| Formula | Case | Functional | Remark | Aluminum-27 A-tensor principal value closest to zero [MHz] | Intermediate-magnitude principal value of the ²⁷Al hyperfine tensor [MHz] | ²⁷Al principal hyperfine constant Aii (largest in magnitude) [MHz] |
|---|---|---|---|---|---|---|
| wurtzite AlN | Re substitutional on Al, charge -1, spin 5/2, about C3v symmetry, nucleus: Al with 4 N at 1.88 to 1.90 Å, 5.3 Å from the atom with the most spin, mean of 6 alike | HSE06 | the isotropic part lacks core polarization | 1.21 | 1.25 | 1.79 |